Computed values

1. NaLaZr2O6 [P4/mmm]: r2SCAN (remark: doubtful) reciprocal of the direction-averaged inverse hole effective mass 1.448 m0
2. LuInO3 [Cmc21]: r2SCAN+D3(BJ) (remark: doubtful) reciprocal of the direction-averaged inverse hole effective mass 1.623 m0
3. Sc2Al3BN6 [R3], +2% biaxial strain in the (0001) plane: r2SCAN reciprocal of the direction-averaged inverse hole effective mass 1.454 m0, energy difference ΔE with respect to the unstrained lattice 7.635 meV per atom, average in-plane normal stress (+ tensile, − compressive) 5.846 GPa
4. C10H14O4Pt [P-1]: optB88-vdW (remark: doubtful) reciprocal of the direction-averaged inverse hole effective mass 2.365 m0
5. Pb4H8N2S2 [C2/c], on the lattice of Sn4H8N2S2: r2SCAN+rVV10 reciprocal of the direction-averaged inverse hole effective mass 0.809 m0
6. C2H6Hg [P21/c]: r2SCAN+D3(BJ) (remark: doubtful) reciprocal of the direction-averaged inverse hole effective mass 2.131 m0
7. MgV2S4 [Pnnm], on the lattice of MgNb2S4: PBEsol (remark: doubtful: the gap is so narrow that the bands may be inverted) reciprocal of the direction-averaged inverse hole effective mass 0.951 m0
8. monoclinic Rb2InGaAs2O [Cm, no. 8], at 1 GPa: PBEsol (remark: doubtful) reciprocal of the direction-averaged inverse hole effective mass 0.335 m0
9. monoclinic Sr2SiS4 [P21/m, no. 11]: GLLB-SC reciprocal of the direction-averaged inverse hole effective mass 0.895 m0
10. SnO [Cmce]: LDA (remark: doubtful: it relaxed to a cell whose proportions differ from the given one's by over 8%) reciprocal of the direction-averaged inverse hole effective mass 0.785 m0
11. orthorhombic C4H16Cl6N2Pt [Immm, no. 71], -0.8% uniaxial strain along [100]: WC (remark: doubtful) reciprocal of the direction-averaged inverse hole effective mass 4.734 m0
12. tetragonal barium silver oxide (BaAg2O2) [I41/amd, no. 141]: WC reciprocal of the direction-averaged inverse hole effective mass 0.574 m0
13. orthorhombic ZnHg3S2Se2 [Fmm2, no. 42]: HLE16 reciprocal of the direction-averaged inverse hole effective mass 0.273 m0
14. tetragonal MgB2Se4 [I4/m, no. 87]: LMBJ reciprocal of the direction-averaged inverse hole effective mass 0.633 m0
15. cubic Kr [Fm-3m, no. 225]: SCAN (remark: doubtful) reciprocal of the direction-averaged inverse hole effective mass 2.797 m0
16. monoclinic C8H6S2 [P21/c, no. 14], +0.75% uniaxial strain along [001]: PBEsol+D3(BJ) reciprocal of the direction-averaged inverse hole effective mass 4.940 m0